DFT results

## 2H-aluminium nitride, carbon replacing aluminum, Cs geometry, charge q = +2
HSE06 at r2SCAN's lattice results
mean separation of the defect's carbon atom from 3 neighbouring nitrogen atoms: 1.409 Å